First-principles data

- BaCa2O3 [Immm]: DFT-LDA formation energy from the elements -3.07 eV atom⁻¹
- B3PAsSb [Cm]: GGA-PBEsol formation energy from the elements 0.03 eV atom⁻¹
- YVIr$_2$Al [I$\bar{4}$m2, #119]: MACE-MPA-0 (machine-learned potential) formation energy from the elements -0.73 eV atom⁻¹
- SrZn$_2$Y [Fm$\bar{3}$m, #225]: TPSS formation energy from the elements -0.15 eV atom⁻¹
- MgPb2SnS4 [C2/m]: GGA-PBEsol formation energy from the elements -0.73 eV atom⁻¹
- IrCuSn$_4$ [P4/mmm, #123]: PET-OMat-S (machine-learned potential) formation energy from the elements -0.13 eV atom⁻¹
- ZrNb2CN2 [I4mm]: rMS-RPBEl (remark: doubtful: it includes the strain energy of another functional's geometry) formation energy from the elements -1.03 eV atom⁻¹
- SrHfSb [I4/mmm, #139]: r²SCAN formation energy from the elements -0.70 eV atom⁻¹
- Ta$_2$W$_2$CN$_3$ [Pmm2, #25]: HSE (remark: doubtful: it includes the strain energy of another functional's geometry) formation energy from the elements -0.51 eV atom⁻¹
- ZnPd2Cu [Fm-3m]: MS0 formation energy from the elements -0.40 eV atom⁻¹
- SnGe3C2 [Cm]: SCAN (remark: doubtful: it includes the strain energy of another functional's geometry) formation energy from the elements 0.61 eV atom⁻¹
- Ta4Nb2C5N [Cm]: HSE formation energy from the elements -0.42 eV atom⁻¹